DFT results

formula & case & method & remark & ΔH_r at 298 K [eV] \\
\hline
reaction 2 TaBr5(g) + 13/3 [Al(CH3)2Cl]2(g) → Ta2Al(s) + 13/3 Al(CH3)Cl2(g) + 10/3 AlBr3(g) + 13 CH3(g) & - & CCSD(T) with measured sublimation enthalpies and rev-vdW-DF2's formation energy of the solid & - & 24.25 \\
the reaction RuCp2(g) + [AlH(CH3)2]3(g) → RuAl(s) + 2 Al(CH3)3(g) + 2 CpH(g) + 1/2 H2(g) & - & ωB97M-V with measured sublimation enthalpies and rev-vdW-DF2's formation energy of the solid & this method missed its lab check & 0.10 \\
the reaction Co(iPr-dad)2(g) + SiHCl3(g) → CoSi(s) + 2 CH3CN(g) + C2H4(g) + 5 C2H2(g) + 2 H2(g) + 3 HCl(g) + 2 NH3(g) & iPr-dad: 1,4-diisopropyl-1,4-diazabutadiene & ωB97M(2) with measured sublimation enthalpies and rev-vdW-DF2's formation energy of the solid & the same calculation in ωB97M-V missed its lab check & 14.60 \\
reaction Ru(CH2CHCHCH2)(PhEt)(g) + 5 H2(g) → Ru(s) + PhEt(g) + 4 CH4(g) & PhEt: ethylbenzene & CCSD(T) with measured sublimation enthalpies & - & -4.85 \\
reaction ScCp2Cl(g) + 4 Al(CH3)3(g) → Al3Sc(s) + AlCl(g) + 22/5 CpH(g) + 49/5 H2(g) & - & ωB97M(2) with measured sublimation enthalpies and rev-vdW-DF2's formation energy of the solid & the same calculation in ωB97M-V missed its lab check & 9.29 \\
reaction Ir(acac)3(g) + 24 H2O(g) → Ir(s) + 15 CO2(g) + 69/2 H2(g) & acac: acetylacetonate & ωB97M-V with measured sublimation enthalpies & this method missed its lab check & 11.09 \\
reaction Ni(acac)2(g) + 2 SiH4(g) → NiSi2(s) + 2 CH3C(O)CHCCH2(g) + 3 H2(g) + 2 H2O(g) & acac: acetylacetonate & ωB97M(2) with measured sublimation enthalpies and rev-vdW-DF2's formation energy of the solid & the same calculation in ωB97M-V missed its lab check & 2.26 \\
the reaction MoO2Cl2(g) + 5 SiH3CH3(g) → MoSi2(s) + SiCl2(g) + 2 SiO(g) + 15/2 H2(g) + 5 CH3(g) & - & ωB97M(2) with measured sublimation enthalpies and rev-vdW-DF2's formation energy of the solid & the same calculation in ωB97M-V missed its lab check & 11.16 \\
reaction 14 Al(CH3)2Cl(g) + TiI4(g) → Al3Ti(s) + 7 Al(CH3)Cl2(g) + 4 AlI(g) + 21 CH3(g) & - & CCSD(T) with measured sublimation enthalpies and rev-vdW-DF2's formation energy of the solid & - & 41.34 \\
conversion of RhCl(PF3)2(g) + 2 Al(CH3)3(g) into RhAl(s) + Al(CH3)2Cl(g) + 2 PF3(g) + 4 CH3(g) & - & ωB97M-V with measured sublimation enthalpies and rev-vdW-DF2's formation energy of the solid & this method missed its lab check & 3.06 \\
reaction NbCp(CO)4(g) + 4 SiH3Cl(g) → NbSi2(s) + 5/3 CH3CCH(g) + 2 SiCl2(g) + 4 CO(g) + 31/6 H2(g) & - & ωB97M-V with measured sublimation enthalpies and rev-vdW-DF2's formation energy of the solid & this method missed its lab check & 4.56 \\
reaction Co(acac)2(g) + 11 H2(g) → Co(s) + 2 CH3CHCH2(g) + 4 CH4(g) + 4 H2O(g) & acac: acetylacetonate & ωB97M(2) with measured sublimation enthalpies & the same calculation in ωB97M-V missed its lab check & -4.91 \\